- Al<sub>2</sub>Pd<sub>9</sub>Nb (P4/mmm), point defect In<sub>Pd</sub> (site 2 of 4), 1 out of 36: r²SCAN substitution energy E<sub>sub</sub> -0.56 eV
- tetragonal SrHfO3 (I4/mcm): WC (remark: doubtful: it includes the strain energy of another functional's geometry) formation energy -3.42 eV per atom; vs lab value: SrHfO3 (Pnma): formation enthalpy -426.26 kcal/mol (298 K)
- GaRh<sub>2</sub>La<sub>2</sub>(1 1 0) slab (Cmce), thickness t = 10.1 Å: HSE06 density of states N(E) averaged over approximately E<sub>F</sub> ± 0.2 eV 0.699 states/eV per atom
- Sn<sub>2</sub>Pt<sub>2</sub>NbSc (Pmn2<sub>1</sub>), neutral point defect Sn<sub>Pt</sub> (next to 1 Nb, 3 Sc and 4 Sn), vs. pure elements, 24 atoms/cell: r²SCAN ΔE<sub>f</sub> 5.72 eV
- NbTaGe(0 0 1) slab (Pnma), thickness t = 8.4 Å: r2SCAN+SOC workfunction 4.34 eV
- YbLiO<sub>2</sub>, (001) thin film, approximately 7 Å thick, with Fe on the outermost Yb sites: rMS-RPBEl workfunction 4.22 eV
- Ti8C3N4 (C2/m), neutral N vacancy (site 2 of 3), 30-atom cell, from the pure elements: LDA (remark: doubtful: it includes the strain energy of another functional's geometry) ΔE<sub>f</sub> 5.63 eV
- AlPS<sub>3</sub>Se (P1), point defect As<sub>S</sub> (site 2 of 3), 1 out of 18: r²SCAN substitution energy E<sub>sub</sub> 1.95 eV
- H<sub>6</sub>SeSBr<sub>2</sub> (R3m): PBEsol+D3 (remark: doubtful: it relaxed to a cell whose proportions differ from the given one's by over 8%) cell volume per atom 14.2 A^3/atom
- Sn<sub>3</sub>Nb<sub>4</sub> (I4/mmm), point defect Ga<sub>Sn</sub> (14-fold site), 1 out of 15: r2SCAN+rVV10 density of states N(E) averaged over approximately E<sub>F</sub> ± 0.4 eV 0.535 states/eV per atom
- Zr2Sn3Se10 (C2/m), neutral H interstitial, 30-atom cell: PBEsol calculated largest E<sub>g</sub> near the Fermi energy 0.303 eV, calculated electronic gap between occupied and empty levels 0.000 eV
- Al<sub>6</sub>Ag(1 0 1) slab (I4/mmm), thickness t = 8.6 Å: r2SCAN+D4 calculated band gap 0.00 eV
- RuPS (P21/c), Se substituting for S, 1 in 12: HSE06 substitution energy E<sub>sub</sub> 0.53 eV
- WLi<sub>2</sub>O<sub>4</sub>-IV(1 0 0) slab, thickness t = 9.8 Å: r2SCAN+D3(BJ) ionization potential 5.93 eV
- CoTeMoO<sub>6</sub> (P2<sub>1</sub>2<sub>1</sub>2), free-standing 2D crystal, 1 layer thick: rVV10 (remark: not the ground state) ionization potential 6.36 eV
- Ni<sub>2</sub>RhIr(1 0 0) slab (I-4m2), thickness t = 3.6 Å: HSE06 density of states N(E) averaged over approximately E<sub>F</sub> ± 0.2 eV 0.815 states/eV per atom
- tetragonal SnO: AM05 density of states N(E) averaged over approximately E<sub>F</sub> ± 0.4 eV 0.058 states/eV per atom
- CdScCsCl<sub>6</sub> (P312), neutral point defect v<sub>Cl</sub>, vs. pure elements, 27 atoms/cell: r²SCAN (remark: doubtful: the cell's symmetry or starting geometry may have kept it from a lower structure) ΔE<sub>f</sub> 4.09 eV
- V3Cr5 (Cmmm), Mn substituting for V (site 1 of 2), 1 in 12: HISS density of states N(E) averaged over approximately E<sub>F</sub> ± 0.4 eV 0.462 states/eV per atom
- WTaS<sub>4</sub> (Pmmn), vanadium incorporated on the Ta sublattice, 1 out of 4: r2SCAN+D3(BJ) density of states N(E) averaged over approximately E<sub>F</sub> ± 0.4 eV 0.411 states/eV per atom
- Ni<sub>2</sub>Se<sub>3</sub>(0001) slab (R-3c), thickness t = 10.4 Å: PBEsol specific surface energy 0.23 J m-2
- Cr<sub>2</sub>Zr<sub>2</sub>HfN<sub>5</sub> (C2/m): r²SCAN formation energy -1.43 eV per atom
- Au7In6Sb2 (P-3m1), (0001) surface, 18.7 Å film: r²SCAN specific surface energy 0.38 J m-2
- cubic spinel Cr<sub>2</sub>CuO<sub>4</sub>, point defect Ni<sub>Cr</sub>, x_Ni = 12.5%: r²SCAN (remark: doubtful) a 8.276 angstrom, average of the 6 shortest interatomic distances from the doping site 2.022 angstrom, per-atom volume change ΔV/V<sub>0</sub> -0.752 %